First-principles data

Bi$_{6}$Ti$_{3}$WO$_{18}$ in P1, no. 1 by r²SCAN -> conduction-band effective mass 1.50 m₀
BaBr4 in P-1 by r²SCAN+rVV10 -> conduction-band effective mass 2.60 m₀
CaMnSe2 in P-3m1 by r²SCAN -> conduction-band effective mass 0.66 m₀
MgV$_{2}$Cl$_{6}$ in C2/m, no. 12 by r²SCAN+U+rVV10 -> conduction-band effective mass 4.20 m₀
ZnCr2O4 in Fd-3m by r²SCAN+U -> conduction-band effective mass 1.20 m₀
Pb$_{2}$ZrTiO$_{6}$ in Pm, no. 6 by r²SCAN -> conduction-band effective mass 1.10 m₀
C$_{7}$H$_{6}$CoN$_{4}$ in C2/c, no. 15 by r²SCAN+rVV10 -> conduction-band effective mass 46.00 m₀
KAs$_{4}$O$_{6}$Br in P6/mmm, no. 191 by r²SCAN+rVV10 -> conduction-band effective mass 0.90 m₀
Na$_{6}$Cl$_{5}$F in C2/m, no. 12 by r²SCAN -> conduction-band effective mass 0.45 m₀
NaSeF$_{5}$ in Pnma, no. 62 by r²SCAN -> conduction-band effective mass 7.90 m₀
C$_{14}$H$_{16}$S$_{4}$ in P$\bar{1}$, no. 2 by r²SCAN+rVV10 -> conduction-band effective mass 4.20 m₀
Na$_{2}$HfWO$_{6}$ in R$\bar{3}$, no. 148 by r²SCAN -> conduction-band effective mass 0.60 m₀
RbAuI$_{2}$Br in C2/m, no. 12 by r²SCAN+rVV10 -> conduction-band effective mass 0.17 m₀
KPb₂UCl₈ in P2/m, monoclinic by r²SCAN+U -> conduction-band effective mass 0.86 m₀
YNb$_{3}$(PO$_{4}$)$_{6}$ in R3, no. 146 by r²SCAN -> conduction-band effective mass 7.00 m₀
K$_{2}$PdBrF$_{3}$ in Amm2, no. 38 by r²SCAN -> conduction-band effective mass 1.40 m₀